Computed values

Q: What does the study of doping limits (r2SCAN, against HSE06's band edges) give for ordered Ge0.1875Si0.8125 (space group P1)?
A: The n-type doping limit below the conduction band minimum is -1.07 eV, the p-type Fermi-level pinning energy above the valence-band maximum is -1.45 eV and the lower of the two doping limits, each measured into the gap from its band edge is -1.45 eV.

Task: estimate the the study of doping limits (r2SCAN, against HSE06's band edges) result for zinc pyroarsenate (space group C2/c).
Answer: n-type doping limit below the conduction band minimum 0.52 eV and p-type Fermi-level pinning energy above the valence-band maximum 1.53 eV

Task: estimate the the study of doping limits (r2SCAN+rVV10, against HSE06's band edges) result for ordered Hg0.75Cd0.25Te (space group P-43m).
Answer: n-type doping limit below the conduction band minimum -0.52 eV and p-type Fermi-level pinning energy above the valence-band maximum -0.30 eV

Task: estimate the the study of doping limits (r2SCAN, against HSE06's band edges) result for Ga5As3Te3 (space group Pmm2).
Answer: n-type doping limit below the conduction band minimum 0.06 eV, p-type Fermi-level pinning energy above the valence-band maximum -0.74 eV and lower of the two doping limits, each measured into the gap from its band edge -0.74 eV

Q: What does the study of doping limits (r2SCAN+rVV10, against HSE06's band edges) give for BaPb2O2Te (space group P21/m)?
A: The n-type doping limit below the conduction band minimum is -0.02 eV and the p-type Fermi-level pinning energy above the valence-band maximum is 0.01 eV.

Task: estimate the the study of doping limits (r2SCAN+rVV10, against HSE06's band edges) result for orthorhombic Sb2Se3 (space group Pnma).
Answer: n-type doping limit below the conduction band minimum 0.33 eV, p-type Fermi-level pinning energy above the valence-band maximum 0.09 eV and higher of the two doping limits, each measured into the gap from its band edge 0.33 eV

Task: estimate the the study of doping limits (r2SCAN+rVV10, against HSE06's band edges) result for Sn2Sb2Te4S (space group P-3m1).
Answer: n-type doping limit below the conduction band minimum 0.423 eV and p-type Fermi-level pinning energy above the valence-band maximum -0.33 eV

Task: estimate the the study of doping limits (r2SCAN+rVV10, against HSE06's band edges) result for Ga2Te3 (space group Cc).
Answer: n-type doping limit below the conduction band minimum 0.203 eV and p-type Fermi-level pinning energy above the valence-band maximum -0.24 eV